Formula; Space group; System; experiment; Functional; Remark; Result
ScInAl4N6; Cm; -; -; r2SCAN; doubtful: it includes the strain energy of another functional's geometry; alloy formation enthalpy from the Cm parent compounds InAl₂N₃ and ScAl₂N₃ -0.533 meV atom⁻¹
zinc-blende CdTe; -; (110) face, 11.6 Å slab; CdTe (cubic, F-43m): electron affinity 4.4 eV; PBE; -; conduction band minimum below the vacuum level 3.76 eV
L11 NiCu; R-3m; (10-10) surface, 5.8 Å film; -; optB86b-vdW; -; "average DOS within approximately ±0.2 eV of the Fermi level 1.115 states/eV per atom; spin polarisation in the vicinity of the Fermi level -58.41 %; largest local magnetic moment (spin contribution) 0.582 μB"
HfSe₆TaZr; Cm; atomically thin sheet, 1 layer thick; -; PBE+D3(BJ); -; cleavage energy 0.51 J m⁻²
Hf3CN2; Immm; (001) surface, 9.6 Å film; -; LDA; doubtful: it includes the strain energy of another functional's geometry; surface energy per unit area 3.19 J m⁻²
Ga₂InN₆ScY₂; Cm; -; -; PET-OMat-S (machine-learned potential); -; atomic volume 12.5 Å3/atom
Cu₇InO₄; P2/m; neutral O monovacancy (3-fold site), pure-element reservoirs, 24-atom supercell; -; LDA; doubtful: it includes the strain energy of another functional's geometry; defect formation energy 2.75 eV
HfZr3O8; I-42m; Y substituting for Zr (site 1 of 2), 1 in 6; -; SCAN; -; "calculated largest energy gap near the Fermi level 4.539 eV; calculated HOMO-LUMO gap 0.000 eV"
AsBrCuGa; R3m; (112̄0) face, 6.1 Å slab; -; PBE; -; conduction band minimum below the vacuum level 4.27 eV
ordered In₀.₅Ga₀.₅P; Pmn2₁; (100) face, 6.0 Å slab; -; HSEsol; -; E_vac − E_VBM 6.00 eV
O₂Zr; -; thin (100)-oriented layer, thickness ≈ 9 Å; -; BLYP; -; E_vac − E_VBM 4.95 eV
Ga3AlAs4; Cm; (010) surface, 7.9 Å film; -; LDA; -; conduction band minimum below the vacuum level 4.10 eV